First-principles data

| Compound | Case | Theory | Remark | Result |
|---|---|---|---|---|
| reaction Rh(cod)(Cp)* → Rh(cyclo[CH2CH2CHCHCH2CHCHCH])(Cp)* + H* on Rh(211) precovered with 7.3 CO per nm² | 1.78 nm² cell, cod: 1,5-cyclooctadiene | RPBE//rev-vdW-DF2 | an adsorbate's ring lies on the surface, and has nearly left its metal; the barrier may be far too high, as the path may not begin at the reactant's lowest pose; the reactant is unbound in this method, so this means little | intrinsic activation energy of the surface step, from the adsorbed reactant 1.92 eV |
| the reaction HI* → H* + I* on Mo(110) precovered with 8.9 Cl per nm² | 1.12 nm² cell | RPBE//rev-vdW-DF2 | the layer rearranges into a higher form than its reference, and a lower one may exist; the barrier may be too low, as DFT didn't follow the whole path; the reactant is unbound in this method, so this means little | intrinsic activation energy of the surface step, from the adsorbed reactant 1.02 eV |
| reaction Ru(dmpd)2* → Ru(CH3C(CH)CHC(CH2)CH3)(dmpd)* + H* on Ru(0001) precovered with 0.6 dmpd per nm² | 1.59 nm² cell, dmpd: 2,4-dimethylpentadienyl | r²SCAN+rVV10//rev-vdW-DF2 | the same calculation in rev-vdW-DF2 missed its lab check on clean surfaces' barriers | intrinsic activation energy of the surface step, from the adsorbed reactant 0.21 eV; change in apparent activation energy relative to the clean surface, both measured from the gas phase 0.21 eV |
| the reaction Al(acac)(CH3)* → Al(CH3)* + acac* on Al/Ru-terminated RuAl(110) | acac: acetylacetonate | rev-vdW-DF2 | this method missed its lab check; DFT didn't follow the whole path | intrinsic activation energy of the surface step, from the adsorbed reactant 0.70 eV |
| the reaction CH3CHCHC* → CH3CCHC* + H* on Al/Cu-terminated θ-CuAl2(101) | - | r²SCAN+rVV10//rev-vdW-DF2 | the same calculation in rev-vdW-DF2 missed its lab check; the surface itself rearranges | intrinsic activation energy of the surface step, from the adsorbed reactant 1.13 eV |
| the reaction IrF6* → IrF5* + F* on Ir(211) precovered with 7.3 NH per nm² | 1.09 nm² cell | optB88-vdW//rev-vdW-DF2 | the same calculation in rev-vdW-DF2 missed its lab check on clean surfaces' barriers; includes a transfer of charge that depends on the cell, and is probably overstated; the layer rearranges into a higher form than its reference, and a lower one may exist | intrinsic activation energy of the surface step, from the adsorbed reactant 0.86 eV |
| SiCl2CH2CHCH2(ads) → SiClCH2CHCH2(ads) + Cl(ads) on CoSi2(110) with mixed Co/Si termination | - | RPBE//rev-vdW-DF2 | - | intrinsic activation energy of the surface step, from the adsorbed reactant 0.17 eV |
| reaction Mo(cyclo[CCHCHCHCH])* → Mo* + cyclo[CCHCHCHCH]* on Mo/Si-terminated tetragonal MoSi2(110) | - | optB88-vdW//rev-vdW-DF2 | the same calculation in rev-vdW-DF2 missed its lab check; DFT didn't follow the whole path | intrinsic activation energy of the surface step, from the adsorbed reactant 1.92 eV |
| the reaction CH3CH(CH3)N* → CH3C(CH3)N* + H* on Ni/Si-terminated NiSi(010) (axes b < a < c) | - | optB88-vdW//rev-vdW-DF2 | the same calculation in rev-vdW-DF2 missed its lab check | intrinsic activation energy of the surface step, from the adsorbed reactant 1.03 eV |
| cleavage of MoF6* into MoF5* + F* on a Mo3Si(110) slab terminated by Si and pre-covered by 5.9 CH3 per nm² | lateral cell area: 1.35 nm² | RPBE//rev-vdW-DF2 | the layer rearranges into a higher form than its reference, and a lower one may exist; DFT didn't follow the whole path | intrinsic activation energy of the surface step, from the adsorbed reactant 1.11 eV; change in apparent activation energy relative to the clean surface, both measured from the gas phase 1.43 eV |
| cleavage of SiHCl3* into SiHCl2* + Cl* on a NiSi2(111) slab terminated by Si and pre-covered by 7.8 CO per nm² | lateral cell area: 1.15 nm² | optB88-vdW//rev-vdW-DF2 | the same calculation in rev-vdW-DF2 missed its lab check on clean surfaces' barriers; the surface itself rearranges; the layer rearranges into a lower form than its reference; the layer has a lower arrangement that the search missed; counts from the reactant's rearranged layer; the top may be too high, as its layer is in a higher form than the reactant's; the layer is metastable; the barrier may be too low, as DFT didn't follow the whole path | intrinsic activation energy of the surface step, from the adsorbed reactant 2.37 eV |
| reaction MeCpH* → (MeCp)* + H* on Al-terminated D023-ZrAl3(110) | MeCpH: 1-methylcyclopentadiene | RPBE//rev-vdW-DF2 | - | intrinsic activation energy of the surface step, from the adsorbed reactant 0.92 eV; transition-state energy relative to the gas-phase reactant 0.74 eV |
| elementary step cyclo[CH2CH2CH2CHCH]_ads → cyclo[CH2CH2CHCHCH]_ads + H_ads at the Al-terminated Ni2Al3(10-11) surface | - | optB88-vdW//rev-vdW-DF2 | the same calculation in rev-vdW-DF2 missed its lab check | intrinsic activation energy of the surface step, from the adsorbed reactant 0.98 eV; transition-state energy relative to the gas-phase reactant -0.74 eV |
| Hf(HBr)(NH)Br* → Hf(NH)Br* + HBr* on Hf/N-terminated HfN(100) | - | r²SCAN+rVV10//rev-vdW-DF2 | the same calculation in rev-vdW-DF2 missed its lab check; freeing the products takes more than this barrier; a reactant or product has no intact minimum; further bonds break past the saddle | intrinsic activation energy of the surface step, from the adsorbed reactant 0.19 eV |